GGA-PBEsol run on BaVN3(100) slab (space group Cmcm), 6.4 Å film finished: magnetic moment = 0.14 μB per atom
r2SCAN-L run on 1T-niobium(IV) sulfide, Ni-on-Nb substitution (Ni_Nb), 1 in 9 (remark: doubtful: it includes the strain energy of another functional's geometry) finished: ΔE_sub = 2.83 eV
vdW-DF run on PtPd3In4 (space group R3), neutral Pd interstitial (Pd_i), 32-atom cell finished: D(E) averaged from about 0.4 eV below to about 0.4 eV above EF = 0.292 states/eV per atom
GGA-PBEsol run on ordered Hf0.5Zr2Ti0.5Si2 (space group P4/m), neutral vacancy on the Zr sublattice (V_Zr), 30-atom cell finished: D(E) averaged from about 0.4 eV below to about 0.4 eV above EF = 0.765 states/eV per atom